First-principles data

crystal  system  theory  remark  result
near-interfacial O_i defect in an a-HfO2/a-InGa3Zn2O8 stack  a-HfO2 side, 4.1 Å from interface 2, nearest neighbors 2 Hf and 1 O (q = 0), 5 Hf (q = -2)  r²SCAN  one site in one model; a metastable level in HSE06; not converged with the cell's size; its depth differs with its charge; the same calculation in HSE06 missed its lab check  E(-1/-2) − E_V, with E_V of amorphous InGa3Zn2O8 0.61 eV
Mg_Al near the a-Al2O3/a-InGa3Zn2O8 interface  a-InGa3Zn2O8 side, 0.0 Å from interface 1, site with 5 O nearest neighbors  TASK  one site in one model; one charge is only metastable; the glass itself may hold the carrier; the same calculation in HSE06 missed its lab check  E(0/-1) − E_V, with E_V of amorphous InGa3Zn2O8 -0.22 eV